First-principles data

When a two-atom system of uncharged F and Ir in free space (lowest electronic state found, relative to the separate atoms) is calculated with scalar-relativistic r2SCAN (remark: not checked against measurements; lacks spin-orbit coupling, which matters here), the potential energy of interaction with the atoms 0.8 Å apart is 175.6 eV, the potential energy of interaction with the atoms 0.9 Å apart is 103.5 eV, the potential energy of interaction with the atoms 1 Å apart is 60.68 eV, the potential energy of interaction with the atoms 1.1 Å apart is 34.16 eV, the potential energy of interaction with the atoms 1.2 Å apart is 17.71 eV and the potential energy of interaction with the atoms 1.3 Å apart is 7.721 eV. When atomic Cl adsorbed on clean Ru(0001) (coverage 0.99 per nm²) is calculated with r2SCAN+rVV10, the Q$_{Bader}$(adsorbate), net is -0.48 e, the change in work function on adsorption (ΔΦ) is -0.07 eV and the absolute value of the Hirshfeld magnetic moment on the adsorbate is 0.00 Bohr magnetons. We ran PBEsol at r2SCAN's lattice on the (Ca$_{Hf}$–H$_{i}$) defect complex in monoclinic HfO$_{2}$ (charge -1, C1 symmetry) and found that its H-O bond distance at the defect site is 1.024 Å and its d(H···O) from the defect H to the closest acceptor it faces is 1.626 Å. We ran r2SCAN+rVV10 on an N atom (in C8H12HfNO2; bonded to 2 C and Hf) of the adsorbed product of the step O-Hf(C5H5)(NMe2)2* + HCOOH → O-Hf(C5H5)(NMe2)(O2CH)* + HNMe2 (earlier: HfCp(NMe2)3 binds at O-H and loses NMe2 as HNMe2) on α-cristobalite SiO$_{2}$(101) slab with single (Q3) silanols at a coverage of 4.9 nm⁻² (coverage 0.61 per nm²) (remark: the product may have lower forms) and found that its N-C bond length (min) is 1.44 Å, its maximum N–C bond length is 1.46 Å, its d_N-Hf is 2.01 Å and its height along the surface normal, measured from the adsorbate-free slab's topmost heavy atom is 1.9 Å. When substitutional Co on the Ru sublattice at an anti-phase boundary on (112) in intermetallic RuAl in Pm$\bar{3}$m, no. 221 (with a shift of 1/2[11-1], after sliding sideways from the ideal structure) is calculated with r2SCAN (remark: this method probably overstates the magnetism), the net atomic charge of Co from Bader analysis, site nearest the fault plane is -0.51 e, the d$_{NN}$(Co), site closest to fault plane is 2.478 Å, the Q$_{Bader}$(Co), far from the fault is -1.20 e, the Co nearest-neighbour distance far from the fault plane is 2.558 Å and the relaxation volume at a bulk-like site far from the fault plane is -3.0 Å^3. We ran r2SCAN on interstitial Li diffusion in NiSi (nickel silicide) in Pnma, no. 62 (axes b < a < c) and found that its Bader charge on Li in the most stable configuration is 0.77 e, its μ(Li) in the lowest-energy state is 0.0 Bohr magnetons, its relaxation volume Ω$_{rel}$ of the lowest-energy state is 9.5 Å^3, its closest Li-Si contact in the lowest-energy structure is 2.13 Å and its closest Li-Ni contact in the lowest-energy structure is 2.16 Å. We ran r2SCAN on an O atom (neighbours In at 2.06 Å (which has 4 O), In at 2.14 Å (5 O), In at 2.30 Å (6 O), In at 2.41 Å (6 O); 2.82 Å from the defect) at an O vacancy (charge +1; the missing O was bonded to 3 In; nearest metals In at 2.1 Å, In at 2.3 Å, In at 2.4 Å, In at 2.8 Å and Ga at 3.7 Å) in non-crystalline In-Ga oxide of metal composition In:Ga = 3:1 (remark: not checked against measurements; a learned potential made the glass; it may ionize in a larger cell; this form is never the stable one in HSE06) and found that its ¹⁷O isotropic hfcc is -71.0 MHz, its principal value of A(¹⁷O) with the smallest magnitude is -60.0 MHz, its ¹⁷O hyperfine principal value (intermediate in magnitude) is -60.0 MHz and its ¹⁷O hyperfine principal value (largest in magnitude) is -94.0 MHz. We ran r2SCAN+rVV10 on the reaction ZnEt2 → ZnEt* + Et* (dissociative adsorption) on Mo(110) with an ordered (2×1) O adlayer in triply coordinated sites at θ = 1/2 (1.12 nm² cell) and found that its q$_{Bader}$ of the reacting Mo atom at the TS is 0.55 e, its q$_{Bader}$ of the reacting Zn atom at the TS is 0.61 e and its q$_{Bader}$ of the reacting C atom at the TS is -0.42 e. We ran PBEsol (partly with r2SCAN force constants) + T-matrix and Boltzmann transport on Ti$_{C}$ in 3C-SiC in F$\bar{4}$3m, no. 216 (charge +2, Ti relaxed off the site, like an interstitial beside a vacancy, no free-carrier scattering) (remark: the same calculation in r2SCAN missed its lab check on dopants that give free carriers; the defect's scattering is probably a little low; may not be converged in the phonon mesh; rough, as it's largely extrapolated to long waves; from a small supercell, whose images affect the defect strongly) and found that its phonon heat conductivity for 1 × 10²¹ defects per cubic centimeter at 300 K is 66.1 W/(m·K). When AlN (aluminum nitride) in P6$_{3}$mc, no. 186 (wurtzite structure, in compression along [0001], other stresses relaxed) is calculated with r2SCAN, the lowest phonon frequency at 8% compressive strain (small-supercell wavevectors, translational modes excluded, negative if imaginary) is 6.32 THz. When gaseous ZnCl(StBu) (name: (tert-butanethiolato)chlorozinc) is calculated with binary-encounter-Bethe (BEB) theory on Hartree-Fock orbitals with an ωB97M-V threshold (remark: not checked against measurements), the total electron-impact ionization cross section at 10 eV is 0.212 Å², the total electron-impact ionization cross section at 12 eV is 0.769 Å², the total electron-impact ionization cross section at 15 eV is 2.77 Å², the total electron-impact ionization cross section at 20 eV is 7.09 Å², the total electron-impact ionization cross section at 30 eV is 13.3 Å² and the total electron-impact ionization cross section at 50 eV is 18.4 Å². When an O vacancy with 2 La in place of 2 Hf beside it near the interface of monoclinic HfO2(001) on amorphous SiO2 (0.7 Å into the monoclinic HfO2 from interface 1) is calculated with r2SCAN (remark: one site in one model; one charge is only metastable; the same calculation in HSE06 missed its lab check), the CTL (+1/0) relative to the m-HfO$_{2}$ VBM is -0.41 eV and the CTL (-1/-2) relative to the m-HfO$_{2}$ VBM is 4.83 eV. When In$_{2}$O$_{3}$ (space group Ia-3) with 6.25% of the In atoms replaced by Nb (1.9×10²¹ cm⁻³) (periodic array of neutral dopants, site beside 6 O, at the undoped r2SCAN lattice, site symmetry 2, no spin-orbit coupling) is calculated with r2SCAN (remark: not checked against measurements; another form is close in energy, and other methods may prefer it), the change in VBM energy due to doping, with the host atom cores as reference is -0.141 eV, the Bloch character retained by the valence band edge is 86 %, the Nb contribution to the valence band maximum is 0.2 %, the exchange splitting of the valence band maximum (minority minus majority spin) is 0.014 eV, the E$_{C}$(doped) − E$_{C}$(undoped) with the host cores aligned is 0.075 eV and the CBM spectral weight is 95 %. We ran r2SCAN on CuS$_{2}$ (copper sulfide) in Pa$\bar{3}$, no. 205 and found that its lattice parameter a is 5.784 Å. As measured, it has a = 5.79 Å (pyrite, synthesized under high pressure). When an In atom (bonded to 5 O and 1 H; to 6 O without the defect; 1.92 Å from the defect) at an O vacancy holding two H (charge 0; as two H on metals; the missing O was bonded to 2 In and 1 Zn; nearest metals In at 2.0 Å, In at 2.1 Å, Zn at 2.2 Å, Ga at 2.9 Å and Zn at 3.3 Å) in InGaZnO$_{4}$ (amorphous, quench rate = 3 K/ps) is calculated with HSE06 on r2SCAN geometries (remark: such values missed their lab check, which had only other elements; a learned potential made the glass), the C_Q(¹¹⁵In) is 236 MHz. When the reaction Cl* + H* → HCl(g) (recombinative desorption) at the two atoms of one dimer (Ge-Cl and Ge-H) on otherwise clean 2×1-reconstructed Ge(001) under an in-plane strain of +1.5% (2.64 nm² cell) is calculated with RPBE//r2SCAN+rVV10 (remark: r2SCAN+rVV10 missed its lab check on barriers), the reaction barrier is 1.38 eV, the ΔE‡_rev (adsorbed products) is 0.04 eV and the effective energy barrier including the desorption step (largest climb from any state to any later state) is 1.38 eV. We ran scalar-relativistic Hartree-Fock on an isolated pair of neutral Mn and Ru atoms (lowest electronic state found, relative to the separate atoms) (remark: not checked against measurements) and found that its potential energy of interaction with the atoms 1.2 Å apart is 43.07 eV, its potential energy of interaction with the atoms 1.3 Å apart is 28.66 eV, its potential energy of interaction with the atoms 1.4 Å apart is 20.22 eV, its potential energy of interaction with the atoms 1.5 Å apart is 14.86 eV, its potential energy of interaction with the atoms 1.6 Å apart is 10.79 eV and its potential energy of interaction with the atoms 1.8 Å apart is 5.553 eV. We ran r2SCAN on nitrogen trapped by the titanium vacancy in TiSi (titanium silicide) in Pnma, no. 62 (N next to 2 Si and 3 Ti) (remark: not checked against measurements) and found that its interstitial N–vacancy binding energy without zero-point correction (positive = attractive) is 0.68 eV and its E$_{b}$ of interstitial N to the vacancy (with ZPE, E$_{b}$ > 0 for attraction) is 0.67 eV. When the reaction Ti(CH3)Cp2* → Ti(CH3)(Cp)* + (Cp)* on Al-terminated Al3Ti(110) is calculated with harmonic transition-state theory on r2SCAN+rVV10//rev-vdW-DF2 (remark: the same calculation in rev-vdW-DF2 missed its lab check on barriers; may include the slab's own magnetism; DFT didn't follow the whole path), the log10(k$_{f}$/s⁻¹) at 200 °C is 1.3, the log10(k$_{f}$/s⁻¹) at 300 °C is 3.5, the log10(k$_{f}$/s⁻¹) at 400 °C is 5.1 and the log10 of the reverse rate constant in s⁻¹ at 300 °C, per site at unit coverages is 0.7. When an In atom (bonded to 6 O; 3.92 Å from the defect) at an O vacancy (charge +2; the missing O was bonded to 3 In; nearest metals In at 2.2 Å, In at 2.2 Å, In at 2.8 Å, In at 3.3 Å and In at 3.6 Å) in non-crystalline In-Zn oxide of metal composition In:Zn = 2:1 is calculated with LAK on r2SCAN geometries (remark: such values missed their lab check, which had only other elements; a learned potential made the glass; includes a lasting rearrangement of the glass), the C_Q(¹¹⁵In) is -261 MHz. When a short-circuited Pd(001)/PbTiO$_{3}$(001)/Pd(001) capacitor with a tetragonal P4mm film (16 cation planes thick, ending in TiO2 below and PbO above, fcc Pd strained to fit the film, abrupt single-domain model, polarized away from the top interface) is calculated with RPBE on r2SCAN+rVV10 geometries (remark: not checked against measurements; carriers spilled into the film in r2SCAN+rVV10, so barriers and fields reflect a pinned band edge, not the interface), the internal electric field along the film normal (positive along the polarization) is -4.5 MV/cm. When the formation of the C$_{2}$F⁺/F⁻ ion pair in electron collisions with free C$_{2}$F$_{2}$ molecules (parent molecule: difluoroacetylene) is calculated with r2SCAN-D4//ωB97X-D3(BJ) (remark: not checked against measurements), the 0 K thermochemical limit for the reaction is 12.92 eV. We ran RPBE//rev-vdW-DF2 on cleavage of hydrogen from surface-bound CH$_{3}$CHCH$_{2}$, with CH$_{3}$CHCH and H both staying adsorbed, on NiSi$_{2}$(111) terminated by silicon and found that its forward barrier E$_{a}$,fwd, referenced to the adsorbed reactant is 1.46 eV and its apparent activation barrier, referenced to the gas-phase reactant is 1.13 eV. We ran RPBE on off-center Cl on Si's site in LaSi2 in I41/amd (remark: not checked against measurements) and found that its ΔE$_{f}$ relative to the most stable Cl site (La-rich limit set by E$_{f}$ = 0 for a native defect) is 0.00 eV, its ΔE$_{f}$ relative to the most stable Cl site (Si-rich limit set by E$_{f}$ = 0 for a native defect) is 1.09 eV and its E$_{f}$ − E$_{f}$,min for Cl sites at mid-range chemical potentials is 0.00 eV.